First-principles data

Task: estimate the r2SCAN+rVV10 result for EuBi3O4Cl3 (I4mm, No. 107).
Answer: DOS at EF 0.40 per eV per atom

Task: estimate the r2SCAN result for Li4PaHf3S8 (R-3m, No. 166).
Answer: total magnetic moment per atom 0.00 μB/atom

Task: estimate the r2SCAN result for Cr3NiSb4 (P-3m1).
Answer: Ni spin moment magnitude (with SOC) 0.58 μ_B and net spin magnetisation including spin-orbit coupling 4.43 μB per formula unit

Q: What does r2SCAN give for Mn4Ni4GeSi3 (Pm, No. 6)?
A: The logarithmic volume derivative of the magnetic moment is 0.76 and the bulk modulus of elasticity is 146 GPa.